Formula	Space group	System	Theory	Theoretical band gap [eV]
Li2MgTiO4(100)	No. 119	8.1 Å thick film	HSE06	4.92